V4I3Br5 (space group Cm) | r²SCAN+rVV10 (remark: not the ground state; doubtful) | electron effective mass 2.55 electron masses
CuIn4AlTe8 (space group P-42m, No. 111) | TASK | electron effective mass 0.22 electron masses
ZnGa2SnN4 (space group I-42m, No. 121) | TASK | electron effective mass 0.15 electron masses
Ba2Cu2SSe2 (space group C2/m, No. 12) | vdW-DF-cx | electron effective mass 0.31 electron masses
PbB2SiO6 (space group R-3, No. 148) | r²SCAN+rVV10 | electron effective mass 1.33 electron masses
SrSnSSe (space group Pmm2, No. 25) | HSE06 hybrid DFT | electron effective mass 0.30 electron masses
Rb2AgNbO4 (space group I-4, No. 82) | r2SCAN meta-GGA | electron effective mass 0.70 electron masses
H2GaBr5 (space group P1, No. 1) | rev-vdW-DF2 | electron effective mass 0.62 electron masses
Ba4TeSe3 (space group R-3m, No. 166) | r2SCAN meta-GGA | electron effective mass 0.41 electron masses
Al2SeSBr2 (space group P-1, No. 2) | rVV10 (remark: doubtful: it relaxed to a cell whose proportions differ from the given one's by over 8%) | electron effective mass 0.46 electron masses
PbZn4SSe4 (space group I-4m2, No. 119) | r²SCAN+rVV10 | electron effective mass 0.59 electron masses
Au3TaTe4 (space group P-43m) | r2SCAN meta-GGA (remark: doubtful: two programs disagree under PBEsol) | electron effective mass 0.74 electron masses
MgHgO2 (space group R-3m) | r²SCAN+D3(BJ) | electron effective mass 0.43 electron masses
BaSiP2O8 (space group C2/m) | GGA-PBEsol | electron effective mass 0.50 electron masses
MgZn2F6 (space group P-31m, No. 162) | WC | electron effective mass 0.49 electron masses
Ca2Y2AgAuTe6 (space group Amm2, No. 38) | GGA-PBEsol | electron effective mass 0.47 electron masses